Computed values

Q: What does r2SCAN meta-GGA give for AlSnO3 [P-31m]?
A: The calculated electronic band gap is 2.64 eV.

Task: estimate the HSE06 hybrid DFT result for ZnIn2SnN4 [No. 121].
Answer: calculated electronic band gap 0.80 eV